β-Si3N4(0001) surface with 6.0 NH2 groups and 6.0 NH groups per nm², etch step (*N)SiF3 + SF4(g) → *N(SF3) + SiF4(g) (SF4 breaking the last Si-N back bond; once the site has reacted with 2 HF; the site also has a dative bond), 1.50 nm² supercell by HSE06-D3(BJ)//r²SCAN+rVV10 (remark: other bonds change too; the reference surface relaxed to a lower form) -> calculated E_LUMO − E_HOMO of the reacted thin slab (surface states counted, any gas product removed) 3.41 eV, top of the slab's occupied states relative to vacuum at the end of the step, with any evolved gas removed -5.61 eV, lowest unoccupied eigenvalue of the reacted slab, referenced to the vacuum level, with no gas-phase products present -2.21 eV
otherwise Cl-covered Si(001)-2×1, reaction Si3H8(g) → Si3H7* + H* (dissociative adsorption) at the two atoms of one dimer (bare Si and bare Si), 2.36 nm² cell by r²SCAN+rVV10 (remark: its k-points omit Γ, so the gap may be too wide) -> calculated thin-slab Eg including surface states prior to reaction 1.16 eV, calculated thin-slab band gap including surface states at the transition state 1.42 eV, calculated final-state thin-slab band gap (products adsorbed, surface states included) 1.85 eV